Relaxed structures from a DFT study of interstitial O near the interface of SiO2 on Si(111)

They can include metastable forms and reference structures, such as a clean host or a free molecule. Learned potentials proposed many of the starting structures, and made any amorphous part.

A periodic cell (H6O86Si182), relaxed in HSE06:
274
Lattice="11.5491 0 0 0 13.3358 0 -0.2515 0.7446 30.4363" pbc="T T T"
Si 9.537 3.616 0.555
Si 7.603 0.204 0.659
Si 11.44 0.281 0.708
Si 0.017 6.899 0.732
Si 3.74 6.931 0.735
Si 1.847 10.278 0.739
Si 5.596 10.329 0.706
Si 9.583 10.261 0.681
Si 3.772 0.39 0.804
Si 1.945 3.451 0.767
Si 5.668 3.597 0.839
Si 7.609 6.851 0.853
Si 7.643 2.463 1.405
Si 7.585 9.167 1.356
Si 11.448 2.505 1.455
Si 1.884 5.72 1.489
Si 9.602 5.799 1.483
Si 3.743 9.148 1.531
Si 11.486 9.135 1.496
Si 1.845 12.519 1.458
Si 5.668 12.521 1.515
Si 9.537 12.474 1.48
Si 5.649 5.819 1.581
Si 3.813 2.5 1.771
Si 7.646 2.473 3.792
Si 11.467 2.494 3.829
Si 9.585 5.802 3.838
Si 11.475 9.141 3.844
Si 7.616 9.16 3.756
Si 1.846 12.498 3.826
Si 9.546 12.482 3.834
Si 1.869 5.777 3.851
Si 5.682 5.825 3.91
Si 3.772 9.15 3.873
Si 5.69 12.498 3.866
Si 3.789 2.488 4.057
Si 9.552 1.368 4.619
Si 7.639 4.7 4.596
Si 1.847 8.015 4.617
Si 9.532 8.041 4.596
Si 5.712 8.06 4.634
Si 3.76 11.382 4.639
Si 7.62 11.364 4.607
Si 11.473 11.372 4.614
Si 1.82 1.363 4.669
Si 5.743 1.366 4.678
Si 3.777 4.724 4.725
Si 11.487 4.697 4.651
Si 1.834 1.36 7.023
Si 5.732 1.363 7.019
Si 9.555 1.37 6.978
Si -0.059 4.705 6.997
Si 3.788 4.719 7.047
Si 7.645 4.711 6.954
Si 1.857 8.028 6.968
Si 9.547 8.042 6.968
Si 5.718 8.057 6.988
Si 3.772 11.379 6.997
Si 7.633 11.364 6.968
Si 11.473 11.373 6.971
Si 7.646 0.241 7.778
Si 11.456 0.245 7.794
Si 3.782 0.265 7.788
Si 1.858 3.593 7.782
Si 5.733 3.598 7.756
Si 9.555 3.596 7.751
Si 3.788 6.947 7.775
Si 7.629 6.929 7.771
Si 11.479 6.934 7.759
Si 1.839 10.25 7.75
Si 5.706 10.274 7.774
Si 9.554 10.261 7.77
Si 1.874 3.6 10.123
Si 5.749 3.599 10.096
Si 9.563 3.604 10.098
Si -0.052 6.937 10.116
Si 3.796 6.938 10.118
Si 7.634 6.935 10.136
Si 1.836 10.243 10.102
Si 5.712 10.273 10.13
Si 9.56 10.269 10.137
Si 7.64 13.58 10.127
Si 3.785 0.266 10.152
Si 11.454 13.581 10.15
Si -0.066 2.493 10.863
Si 3.822 2.518 10.879
Si 7.658 2.468 10.886
Si 1.878 5.822 10.904
Si 5.703 5.805 10.907
Si 9.573 5.829 10.883
Si -0.082 9.142 10.943
Si 3.774 9.16 10.877
Si 7.636 9.164 10.921
Si 1.843 12.459 10.88
Si 5.714 12.487 10.936
Si 9.528 12.477 10.978
Si -0.04 2.508 13.195
Si 3.855 2.544 13.222
Si 7.687 2.467 13.233
Si 9.595 5.836 13.228
Si 3.768 9.157 13.214
Si 1.834 12.441 13.223
Si 1.901 5.823 13.262
Si 5.7 5.793 13.264
Si -0.093 9.133 13.318
Si 7.641 9.169 13.283
Si 5.71 12.483 13.3
Si 9.505 12.492 13.355
Si 1.919 1.375 13.801
Si 7.678 4.7 13.933
Si 5.694 8.037 13.943
Si 5.745 1.395 14.027
Si -0.03 4.718 14.007
Si 1.874 8.038 14.047
Si 3.768 11.359 14.022
Si 9.624 1.417 14.08
Si 9.516 8.015 14.126
Si -0.117 11.368 14.067
Si 3.783 4.724 14.183
Si 7.578 11.35 14.206
Si 2.02 1.357 16.074
Si 7.723 4.657 16.247
Si 5.65 7.967 16.256
Si 5.692 1.435 16.369
Si 9.897 1.545 16.442
Si 0.047 4.775 16.351
Si 1.891 8.063 16.398
Si 3.725 11.344 16.365
Si 11.345 11.372 16.421
Si 9.47 7.956 16.518
Si 3.781 4.716 16.632
Si 7.431 11.216 16.624
Si 0.22 13.62 16.999
Si 3.817 13.587 17.023
Si 1.834 3.436 17.142
Si 1.747 10.297 17.086
O 8.787 0.611 17.176
Si 5.825 3.651 17.165
Si 9.695 3.766 17.217
Si 7.446 6.782 17.158
Si -0.026 6.975 17.167
Si 3.819 7.015 17.322
Si 5.48 10.056 17.262
Si 9.444 10.168 17.322
Si 7.275 13.435 17.37
H 3.737 13.645 18.499
O 0.629 13.739 18.599
O 1.522 2.966 18.707
O 6.918 6.46 18.712
O 1.659 10.322 18.717
O 6.168 3.869 18.77
O 9.77 3.971 18.858
O 4.1 7.409 18.925
O 5.207 9.8 18.887
O 9.499 9.915 18.961
O 6.996 13.627 18.972
Si 1.197 1.601 19.524
Si 0.163 6.868 19.5
Si 6.58 5.167 19.659
H 1.204 5.888 19.882
Si 4.504 8.695 19.867
O 10.249 6.325 20.036
O 0.581 8.331 20.112
Si 1.604 9.596 20.147
Si 9.548 4.861 20.203
O 7.997 11.613 20.204
Si 7.898 13.211 20.238
O 9.375 0.527 20.254
O 2.53 1.097 20.279
Si 8.893 10.298 20.41
O 7.955 4.91 20.466
O 3.116 9.187 20.531
O 0.06 1.854 20.636
O 5.324 5.352 20.676
O 7.951 9.172 21.073
O 5.492 8.467 21.152
O 1.116 10.707 21.203
Si 10.515 0.895 21.34
O 10.197 4.204 21.508
O 10.074 10.555 21.455
O 4.756 1.345 21.584
O 7.199 13.699 21.577
Si 3.157 1.444 21.713
O 11.213 12.873 21.862
Si -0.154 11.277 22.002
O 2.713 2.941 22.148
Si 6.675 9.125 22.068
Si 5.18 5.479 22.284
Si 5.981 0.819 22.484
O 9.931 1.802 22.557
O 1.374 6.816 22.577
O 6.276 10.592 22.629
O 6.619 6.072 22.69
Si 10.413 3.333 22.837
O 3.918 6.391 22.762
O 2.607 13.754 22.847
H 0.601 7.242 22.947
O 5.121 4.07 23.07
O 0.398 3.32 23.251
O 5.482 12.923 23.367
O 6.535 1.946 23.477
Si 1.961 3.349 23.53
O 7.065 8.379 23.472
O 0.022 10.872 23.541
Si 2.523 6.316 23.604
Si 5.999 11.514 23.921
Si 7.003 6.865 24.026
O 9.673 4.011 24.088
O 2.377 4.786 24.065
Si 5.964 3.261 24.18
Si 2.252 0.678 24.413
O 8.404 6.307 24.639
O 2.345 2.267 24.666
O 0.733 13.579 24.68
O 7.214 4.033 24.816
O 4.796 10.979 24.851
O 7.3 11.725 24.877
H 9.837 13.11 24.897
O 2.345 7.127 25.004
Si 0.696 10.572 24.961
O 2.277 10.851 24.981
Si 8.636 4.74 25.057
O 5.78 6.584 25.071
O 0.554 9.005 25.276
O 4.981 2.905 25.405
O 3.29 13.213 25.353
Si 3.525 11.633 25.608
Si 11.093 13.051 25.642
O -0.026 11.529 26.042
Si 1.445 7.925 26.081
Si 7.512 11.968 26.467
O 9.102 4.627 26.602
Si 5.722 6.271 26.662
O 7.492 13.535 26.849
O 8.916 11.298 26.917
Si 5.082 3.275 26.971
O 0.321 7.128 26.957
O 10.971 13.946 26.968
O 5.811 4.719 27.087
O 7.016 7.063 27.168
O 2.448 8.576 27.176
O 3.737 11.448 27.204
O 4.345 6.796 27.285
O 6.342 11.253 27.287
O 5.909 2.13 27.737
O 3.634 3.347 27.651
O 8.477 2.402 27.804
O 10.93 3.134 27.803
O 10.615 9.371 27.796
O 1.572 1.778 27.931
Si 9.419 3.694 27.888
Si 7.292 1.347 27.966
Si 3.733 8.08 28.024
O 4.859 9.226 28.035
Si 4.993 10.83 28.021
Si -0.024 1.649 28.053
O 9.451 7.052 28.087
Si 10.89 7.784 28.074
Si 9.302 10.275 28.104
Si 7.96 7.635 28.306
O 8.064 9.243 28.284
Si 2.68 2.637 28.727
O 9.224 4.415 29.331
O 7.31 0.738 29.458
O 11.104 1.08 29.503
O -0.011 7.611 29.535
O 3.35 7.692 29.532
O 9.479 11.103 29.474
O 5.055 11.341 29.54
O 3.499 1.575 29.644
O 1.964 3.804 29.611
O 7.279 7.215 29.69
H 1.613 10.988 29.684
H 5.256 4.354 29.796

A periodic cell (H6O86Si182), relaxed in HSE06:
274
Lattice="11.5491 0 0 0 13.3358 0 -0.2515 0.7446 30.4363" pbc="T T T"
Si 9.537 3.617 0.555
Si 7.603 0.206 0.659
Si 11.44 0.283 0.708
Si 0.016 6.9 0.731
Si 3.739 6.932 0.735
Si 1.846 10.279 0.738
Si 5.596 10.331 0.705
Si 9.583 10.263 0.68
Si 3.772 0.391 0.805
Si 1.944 3.453 0.768
Si 5.667 3.598 0.839
Si 7.608 6.853 0.853
Si 7.642 2.464 1.405
Si 7.585 9.168 1.355
Si 11.447 2.506 1.456
Si 1.883 5.722 1.489
Si 9.601 5.801 1.482
Si 3.743 9.15 1.53
Si 11.485 9.136 1.495
Si 1.844 12.52 1.458
Si 5.667 12.522 1.515
Si 9.536 12.475 1.48
Si 5.648 5.82 1.581
Si 3.812 2.502 1.772
Si 7.645 2.474 3.792
Si 11.466 2.495 3.829
Si 9.584 5.803 3.837
Si 11.474 9.143 3.844
Si 7.616 9.161 3.755
Si 1.845 12.499 3.826
Si 9.545 12.483 3.834
Si 1.868 5.778 3.851
Si 5.681 5.826 3.91
Si 3.771 9.152 3.873
Si 5.689 12.499 3.866
Si 3.789 2.489 4.058
Si 9.551 1.37 4.619
Si 7.638 4.702 4.596
Si 1.846 8.017 4.616
Si 9.532 8.042 4.596
Si 5.712 8.062 4.633
Si 3.76 11.383 4.639
Si 7.619 11.365 4.607
Si 11.472 11.373 4.614
Si 1.82 1.365 4.669
Si 5.743 1.368 4.679
Si 3.776 4.725 4.725
Si 11.486 4.698 4.651
Si 1.833 1.361 7.023
Si 5.732 1.364 7.019
Si 9.554 1.371 6.978
Si 3.787 4.72 7.047
Si 7.645 4.712 6.954
Si 11.489 4.706 6.997
Si 1.856 8.03 6.968
Si 9.547 8.043 6.968
Si 5.718 8.058 6.987
Si 3.772 11.38 6.997
Si 7.633 11.365 6.968
Si 11.472 11.374 6.971
Si 7.645 0.242 7.778
Si 11.455 0.246 7.794
Si 3.781 0.266 7.788
Si 1.857 3.594 7.783
Si 5.732 3.599 7.757
Si 9.555 3.598 7.752
Si 3.788 6.948 7.775
Si 7.629 6.93 7.771
Si 11.478 6.935 7.759
Si 1.839 10.251 7.75
Si 5.705 10.276 7.775
Si 9.553 10.262 7.771
Si 1.874 3.602 10.123
Si 5.749 3.6 10.096
Si 9.563 3.606 10.098
Si -0.052 6.938 10.116
Si 3.795 6.939 10.118
Si 7.633 6.936 10.136
Si 1.836 10.245 10.102
Si 5.712 10.274 10.13
Si 9.559 10.27 10.138
Si 7.64 13.581 10.128
Si 3.785 0.267 10.152
Si 11.454 13.583 10.151
Si -0.067 2.494 10.864
Si 3.822 2.519 10.88
Si 7.658 2.469 10.887
Si 1.877 5.823 10.905
Si 5.703 5.806 10.907
Si 9.573 5.831 10.883
Si -0.083 9.143 10.944
Si 3.773 9.161 10.877
Si 7.636 9.165 10.922
Si 1.843 12.46 10.881
Si 5.713 12.488 10.936
Si 9.528 12.478 10.979
Si -0.04 2.509 13.196
Si 3.855 2.545 13.223
Si 7.686 2.468 13.234
Si 9.595 5.837 13.229
Si 3.767 9.158 13.214
Si 1.834 12.442 13.223
Si 1.9 5.824 13.263
Si 5.699 5.794 13.265
Si -0.093 9.134 13.318
Si 7.641 9.17 13.284
Si 5.71 12.484 13.301
Si 9.504 12.493 13.356
Si 1.918 1.376 13.802
Si 7.678 4.701 13.934
Si 5.693 8.038 13.944
Si 5.745 1.396 14.028
Si -0.031 4.719 14.008
Si 1.874 8.04 14.048
Si 3.768 11.36 14.023
Si 9.623 1.418 14.082
Si 9.515 8.017 14.128
Si -0.117 11.37 14.068
Si 3.783 4.725 14.184
Si 7.577 11.351 14.207
Si 2.019 1.357 16.075
Si 7.723 4.658 16.248
Si 5.65 7.968 16.257
Si 5.692 1.435 16.37
Si 9.896 1.545 16.445
Si 0.046 4.776 16.352
Si 1.89 8.064 16.399
Si 3.725 11.345 16.366
Si 11.345 11.373 16.422
Si 9.47 7.956 16.519
Si 3.781 4.717 16.633
Si 7.431 11.217 16.623
Si 0.219 13.621 16.999
Si 3.817 13.589 17.023
Si 1.833 3.437 17.142
Si 1.747 10.299 17.087
O 8.787 0.613 17.182
Si 5.825 3.651 17.166
Si 9.695 3.767 17.219
Si 7.445 6.783 17.159
Si -0.026 6.975 17.168
Si 3.819 7.016 17.322
Si 5.479 10.057 17.263
Si 9.443 10.169 17.323
Si 7.274 13.435 17.372
H 3.736 13.647 18.5
O 0.628 13.74 18.6
O 1.521 2.967 18.708
O 6.917 6.461 18.713
O 1.66 10.324 18.718
O 6.168 3.869 18.771
O 9.769 3.973 18.86
O 4.098 7.41 18.925
O 5.207 9.801 18.887
O 9.497 9.918 18.962
O 6.994 13.624 18.974
Si 1.196 1.602 19.525
Si 0.163 6.869 19.501
Si 6.58 5.168 19.66
H 1.204 5.888 19.883
Si 4.503 8.695 19.868
O 10.249 6.327 20.038
O 0.581 8.332 20.112
Si 1.605 9.597 20.148
Si 9.547 4.863 20.204
O 7.994 11.613 20.211
Si 7.897 13.212 20.24
O 9.376 0.525 20.252
O 2.529 1.097 20.278
Si 8.892 10.299 20.412
O 7.954 4.913 20.468
O 3.116 9.187 20.532
O 0.059 1.854 20.636
O 5.323 5.352 20.677
O 7.951 9.171 21.074
O 5.492 8.465 21.152
O 1.117 10.707 21.205
Si 10.514 0.895 21.339
O 10.195 4.205 21.509
O 10.075 10.554 21.455
O 4.756 1.347 21.583
O 7.2 13.705 21.579
Si 3.156 1.445 21.712
O 11.212 12.873 21.863
Si -0.155 11.277 22.003
O 2.712 2.942 22.148
Si 6.675 9.123 22.069
Si 5.179 5.478 22.285
Si 5.979 0.82 22.484
O 9.928 1.801 22.555
O 1.372 6.817 22.578
O 6.275 10.589 22.629
O 6.618 6.071 22.69
Si 10.411 3.332 22.837
O 3.916 6.39 22.763
O 2.607 13.754 22.846
H 0.599 7.244 22.948
O 5.12 4.069 23.07
O 0.396 3.315 23.251
O 5.478 12.919 23.36
O 6.529 1.941 23.485
Si 1.959 3.348 23.53
O 7.065 8.378 23.473
O 0.021 10.874 23.542
Si 2.521 6.316 23.605
Si 5.997 11.514 23.92
Si 7.002 6.864 24.026
O 9.672 4.008 24.09
O 2.373 4.786 24.065
Si 5.962 3.262 24.183
Si 2.251 0.678 24.412
O 8.404 6.305 24.639
O 2.345 2.266 24.665
O 0.731 13.579 24.678
O 7.214 4.032 24.817
O 4.796 10.979 24.851
O 7.298 11.728 24.875
H 9.835 13.106 24.904
O 2.344 7.126 25.005
Si 0.697 10.572 24.962
O 2.278 10.85 24.979
Si 8.635 4.739 25.057
O 5.78 6.582 25.071
O 0.554 9.005 25.275
O 4.977 2.912 25.408
O 3.289 13.213 25.352
Si 3.525 11.633 25.607
Si 11.094 13.05 25.643
O -0.022 11.53 26.044
Si 1.445 7.925 26.082
Si 7.511 11.969 26.465
O 9.101 4.627 26.602
Si 5.722 6.273 26.662
O 7.49 13.536 26.848
O 8.915 11.299 26.915
Si 5.083 3.28 26.974
O 0.32 7.129 26.957
O 10.974 13.947 26.969
O 5.814 4.722 27.09
O 7.015 7.069 27.165
O 2.447 8.577 27.176
O 3.736 11.449 27.203
O 4.345 6.797 27.284
O 6.341 11.252 27.285
O 5.909 2.133 27.737
O 3.635 3.352 27.655
O 8.478 2.401 27.804
O 10.93 3.135 27.801
O 10.614 9.372 27.794
O 1.573 1.781 27.93
Si 9.419 3.694 27.888
Si 7.291 1.348 27.966
Si 3.732 8.081 28.024
O 4.858 9.227 28.036
Si 4.993 10.831 28.02
Si -0.023 1.652 28.053
O 9.45 7.053 28.086
Si 10.888 7.786 28.073
Si 9.302 10.277 28.103
Si 7.959 7.638 28.305
O 8.063 9.246 28.286
Si 2.68 2.64 28.728
O 9.224 4.415 29.331
O 7.309 0.739 29.458
O 11.106 1.082 29.503
O -0.013 7.613 29.535
O 3.349 7.691 29.532
O 9.48 11.105 29.473
O 5.056 11.344 29.539
O 3.498 1.576 29.645
O 1.962 3.806 29.613
O 7.277 7.216 29.689
H 1.612 10.99 29.683
H 5.253 4.356 29.797

A periodic cell (H6O86Si182, charge -1, net moment 1 μB), relaxed in HSE06:
274
Lattice="11.5491 0 0 0 13.3358 0 -0.2515 0.7446 30.4363" pbc="T T T"
Si 9.582 3.671 0.554
Si 7.609 0.24 0.732
Si 11.438 0.305 0.697
Si 0.035 6.93 0.736
Si 3.77 6.97 0.734
Si 1.85 10.3 0.743
Si 9.584 10.275 0.693
Si 5.59 10.362 0.687
Si 3.775 0.415 0.806
Si 1.959 3.477 0.763
Si 5.684 3.62 0.834
Si 7.635 6.884 0.832
Si 7.672 2.511 1.407
Si 7.579 9.193 1.353
Si 11.465 2.526 1.458
Si 1.907 5.749 1.477
Si 9.619 5.838 1.498
Si 3.75 9.179 1.542
Si 11.492 9.159 1.508
Si 1.844 12.543 1.452
Si 5.663 12.542 1.532
Si 9.548 12.489 1.498
Si 5.674 5.844 1.567
Si 3.827 2.526 1.768
Si 7.655 2.494 3.793
Si 11.471 2.502 3.83
Si 1.876 5.788 3.842
Si 9.588 5.817 3.847
Si 7.611 9.17 3.754
Si 1.843 12.509 3.823
Si 9.551 12.488 3.847
Si 5.69 5.836 3.901
Si 3.771 9.164 3.881
Si 11.476 9.151 3.853
Si 5.681 12.504 3.878
Si 3.793 2.498 4.053
Si 9.554 1.378 4.621
Si 7.641 4.713 4.606
Si 11.493 4.706 4.647
Si 1.848 8.021 4.62
Si 5.71 8.067 4.636
Si 9.529 8.053 4.599
Si 7.617 11.37 4.609
Si 11.476 11.379 4.624
Si 1.824 1.372 4.668
Si 5.747 1.378 4.674
Si 3.782 4.734 4.722
Si 3.752 11.391 4.651
Si 1.829 1.358 7.02
Si 5.726 1.361 7.016
Si 9.549 1.368 6.979
Si 3.779 4.714 7.047
Si 7.636 4.708 6.962
Si 11.484 4.703 6.994
Si 1.849 8.023 6.971
Si 9.538 8.039 6.968
Si 5.709 8.05 6.989
Si 3.761 11.375 7.005
Si 7.625 11.358 6.968
Si 11.47 11.368 6.976
Si 7.638 0.235 7.774
Si 11.451 0.242 7.791
Si 3.775 0.261 7.789
Si 1.846 3.587 7.786
Si 5.721 3.592 7.762
Si 9.549 3.593 7.753
Si 3.778 6.94 7.78
Si 7.621 6.925 7.775
Si 11.469 6.929 7.76
Si 1.831 10.242 7.761
Si 5.696 10.266 7.775
Si 9.547 10.256 7.769
Si 1.847 3.579 10.129
Si 5.726 3.58 10.102
Si 9.547 3.589 10.1
Si -0.069 6.921 10.117
Si 3.776 6.917 10.122
Si 7.618 6.918 10.136
Si 1.823 10.224 10.112
Si 9.549 10.249 10.13
Si 5.698 10.251 10.129
Si 7.625 13.559 10.121
Si 11.444 13.564 10.144
Si 3.771 0.249 10.151
Si 7.641 2.447 10.878
Si 3.794 2.498 10.885
Si 11.455 2.466 10.88
Si 1.855 5.8 10.909
Si 5.686 5.788 10.908
Si 9.556 5.813 10.887
Si 3.76 9.137 10.884
Si 7.627 9.146 10.917
Si 1.83 12.441 10.884
Si 5.698 12.464 10.931
Si 11.451 9.123 10.951
Si 9.52 12.456 10.961
Si 7.654 2.431 13.221
Si -0.09 2.458 13.217
Si 3.807 2.518 13.227
Si 9.57 5.81 13.232
Si 3.753 9.121 13.22
Si 1.818 12.414 13.226
Si 1.866 5.789 13.266
Si 5.677 5.766 13.262
Si 7.63 9.139 13.275
Si 11.435 9.103 13.327
Si 5.691 12.452 13.292
Si 9.49 12.452 13.33
Si 1.877 1.342 13.829
Si 7.652 4.663 13.92
Si 5.69 8.01 13.944
Si 5.705 1.369 14
Si -0.068 4.673 14.01
Si 3.751 11.325 14.023
Si 9.564 1.353 14.096
Si 1.851 8.004 14.051
Si 9.494 7.987 14.147
Si 11.416 11.342 14.07
Si 3.756 4.7 14.178
Si 7.572 11.322 14.185
Si 1.921 1.309 16.111
Si 7.675 4.607 16.228
Si 5.701 1.363 16.336
Si 5.676 7.987 16.253
Si -0.041 4.672 16.353
Si 1.865 7.987 16.399
Si 3.715 11.289 16.365
Si 11.352 11.32 16.427
Si 9.596 1.359 16.48
Si 9.446 7.908 16.547
Si 3.754 4.712 16.617
Si 7.507 11.281 16.6
Si 3.787 13.533 17.003
Si 0.062 13.583 17.047
Si 1.801 3.42 17.127
Si 5.773 3.588 17.123
Si 1.738 10.22 17.093
Si 7.597 13.595 17.138
Si 9.597 3.622 17.209
Si 7.419 6.723 17.16
Si -0.063 6.881 17.154
Si 3.841 7.029 17.329
Si 5.518 10.085 17.28
Si 9.454 10.139 17.321
H 3.745 13.584 18.481
O 0.546 13.774 18.62
O 1.496 2.978 18.703
O 6.112 3.779 18.727
O 6.899 6.339 18.691
O 1.605 10.243 18.716
O 7.432 0.507 18.753
O 9.712 3.831 18.846
O 4.146 7.416 18.876
O 5.187 9.782 18.852
O 9.505 9.991 18.962
Si 1.199 1.612 19.525
Si 0.09 6.776 19.489
Si 6.527 5.061 19.644
H 1.134 5.814 19.909
O 10.173 6.208 19.985
Si 4.57 8.697 19.972
O 0.45 8.255 20.078
Si 1.556 9.459 20.127
O 7.962 11.706 20.132
Si 8.031 13.305 20.138
O 2.568 1.104 20.214
Si 9.488 4.743 20.181
O 9.554 13.797 20.291
O 7.899 4.774 20.446
Si 8.836 10.37 20.396
O 3.017 8.937 20.461
O 0.153 1.859 20.721
O 5.282 5.177 20.68
O 5.679 7.886 20.926
O 7.88 9.225 20.966
O 1.077 10.572 21.193
O 7.223 0.606 21.346
Si 10.638 0.855 21.411
O 5.14 9.762 21.397
O 4.768 1.431 21.537
O 10.153 4.108 21.491
O 10.011 10.653 21.457
Si 3.171 1.482 21.657
O -0.181 12.845 21.906
Si 6.596 9.245 21.999
Si -0.144 11.23 21.995
O 2.674 2.969 22.084
Si 5.169 5.411 22.277
Si 6.036 0.886 22.362
O 10 1.736 22.62
O 1.403 6.901 22.623
O 6.639 5.901 22.7
O 3.941 6.371 22.755
O 6.896 10.666 22.844
O 2.645 13.781 22.791
Si 10.409 3.3 22.851
H 0.669 7.375 23.012
O 5.046 4.033 23.136
O 5.615 12.912 23.163
O 0.392 3.346 23.272
O 6.904 8.314 23.347
O 6.566 1.959 23.434
Si 1.966 3.372 23.49
O 0.052 10.829 23.539
Si 2.558 6.339 23.607
Si 6.224 11.62 23.904
O 2.359 4.808 24.041
Si 6.96 6.843 23.951
O 9.647 3.998 24.078
Si 5.967 3.235 24.189
Si 2.323 0.702 24.362
O 2.402 2.291 24.611
O 8.375 6.315 24.6
O 0.813 13.603 24.68
O 7.206 4.015 24.847
O 4.965 11.06 24.773
Si 0.813 10.58 24.924
O 2.397 10.869 24.882
H 9.93 13.055 24.875
Si 8.618 4.757 25.035
O 2.432 7.116 25.038
O 7.375 12.048 24.969
O 5.776 6.573 25.058
O 0.667 9.021 25.272
O 3.392 13.24 25.269
O 5.031 2.818 25.438
Si 3.655 11.658 25.5
Si 11.18 13.038 25.627
O 0.12 11.535 26.032
Si 1.538 7.944 26.093
Si 7.601 12.117 26.547
O 9.114 4.662 26.583
Si 5.75 6.266 26.641
O 8.994 11.383 26.943
Si 5.085 3.266 26.98
O 0.402 7.171 26.979
O 7.63 13.663 26.979
O 11.001 13.934 26.954
O 5.8 4.714 27.078
O 3.831 11.467 27.108
O 7.064 7.026 27.153
O 2.533 8.622 27.177
O 4.409 6.823 27.318
O 6.434 11.375 27.358
O 3.622 3.355 27.635
O 5.883 2.15 27.821
O 10.916 3.132 27.765
O 10.667 9.416 27.796
O 1.565 1.791 27.945
Si 9.445 3.782 27.9
Si -0.032 1.655 28.037
O 8.419 2.564 27.985
O 9.505 7.093 28.044
Si 3.822 8.134 28.019
O 4.96 9.273 27.997
Si 5.056 10.884 27.99
Si 7.298 1.442 28.077
Si 10.941 7.828 28.064
Si 9.341 10.306 28.089
O 8.1 9.267 28.195
Si 8.006 7.657 28.258
Si 2.678 2.655 28.723
O 9.353 4.547 29.337
O 7.299 0.775 29.541
O 11.082 1.101 29.494
O 0.005 7.651 29.543
O 3.423 7.779 29.534
O 9.483 11.092 29.491
O 5.017 11.366 29.527
O 3.496 1.597 29.647
O 1.969 3.828 29.609
O 7.344 7.271 29.666
H 1.613 10.999 29.688
H 5.27 4.37 29.792
